DFT results

Task: estimate the HSE12+SOC result for CaMgSbI (R-3m).
Answer: calculated energy gap 2.07 eV

Task: estimate the r2SCAN result for the (1 0 0) surface plane of ZrTaW2C4 (P21/m, No. 11) (slab thickness = 11.9 Å).
Answer: calculated energy gap 0.00 eV

Task: estimate the HSE06 result for the (0 1 0) surface plane of sanguite (KCuCl3) (P21/c, No. 14) (slab thickness = 13.7 Å) (remark: not the ground state).
Answer: calculated energy gap 2.81 eV

Task: estimate the HSE06 result for the (0 1 0) surface plane of M-type GdTaO4 (slab thickness = 11.0 Å).
Answer: calculated energy gap 5.35 eV

Q: What does HSE06+D3(BJ) give for a freestanding sheet of TaMo2S6 (Cm, No. 8) (2 monolayers)?
A: The calculated energy gap is 0.00 eV.

Task: estimate the r2SCAN result for the (1 0 1) surface plane of ZrMoN (P4/nmm, No. 129) (slab thickness = 11.8 Å).
Answer: calculated energy gap 0.00 eV

Q: What does HSE06 give for Sc2Pd2Ge3 (Cmcm, No. 63)?
A: The calculated energy gap is 0.00 eV.

Task: estimate the WC result for the (100) surface of CoNi4Cu5 (C2/m) (18.6 Å film).
Answer: calculated energy gap 0.00 eV

Q: What does HSE06 give for the (11-20) surface plane of Cs2FeF6 (P-3m1, No. 164) (slab thickness = 12.2 Å)?
A: The calculated energy gap is 1.96 eV.

Q: What does PBEsol+D3 give for the (11-20) surface of KLi2AsBr6 (R-3) (13.4 Å film)?
A: The calculated energy gap is 2.56 eV.

Q: What does HSE06+D3 give for In2TeSe (P63mc)?
A: The calculated energy gap is 0.95 eV.

Q: What does HSE06 give for the (10-10) surface of SrAgIn (P-62m) (6.7 Å film)?
A: The calculated energy gap is 0.00 eV.

Task: estimate the HSEsol result for the (101) surface of IrPtSn4 (P4/mmm) (14.8 Å film).
Answer: calculated energy gap 0.00 eV

Task: estimate the TM result for the (10-10) surface plane of Sr2Ni3 (P-3m1, No. 164) (slab thickness = 7.0 Å).
Answer: calculated energy gap 0.00 eV

Q: What does HSE03 give for PtGeTe (Pca21, No. 29)?
A: The calculated energy gap is 0.24 eV.

Q: What does r2SCAN give for the (1 0 0) surface plane of Co2NiAgAl4 (Cmmm, No. 65) (slab thickness = 12.1 Å)?
A: The calculated energy gap is 0.00 eV.